LAK with a full core hole on r2SCAN geometries gives an O atom (neighbours In at 2.10 Å (which has 4 O), Zn at 2.14 Å (5 O), In at 2.16 Å (5 O), Zn at 2.24 Å (5 O)) in amorphous indium gallium zinc oxide with an atomic ratio of In:Ga:Zn = 5:1:6 (pristine, quenched model 2, 1 eV broadening, energies calibrated against the measured ZnO peak) (remark: not checked against measurements; a learned potential made the glass) an O K-edge XANES peak height (absolute cross section, peak 1 of 2) of 1.01 Mb and an absolute height of the 2nd of 2 peaks in the oxygen K-edge absorption spectrum of 0.78 Mb.

RPBE//rev-vdW-DF2 gives a layer of adsorbed CO on silicon-terminated CoSi2 (111) (1.12 nm² of surface per periodic cell) (remark: not checked against measurements; at best metastable in rev-vdW-DF2; a forced packing, past saturation) an integral adsorption energy per adsorbate at 13.5 nm⁻² (negative if bound) of -0.01 eV.

PBE0-D3(BJ)//ωB97X-D3(BJ) gives gaseous VCl3(NMe2) (name: trichloro(dimethylamido)vanadium) (remark: not checked against measurements; the double hybrid and the other functionals disagree) an adiabatic ionisation potential (AIP) of 8.38 eV.

rev-vdW-DF2//r2SCAN+rVV10 predicts that MoF6 adsorbed on a full inhibitor layer of trimethoxy(propyl)silane (bound by Si(nPr)(OMe)3 → SiC5H13O2* + CH2O* + ½ H2; 2.0 per nm²) on clean (110) facet of W (cell footprint 1.48 nm²) (remark: not checked against measurements; the adsorbed precursor is ionized, so this holds only at about one per cell) has a ΔE_ads for the molecularly adsorbed state (negative = stable) of -1.90 eV.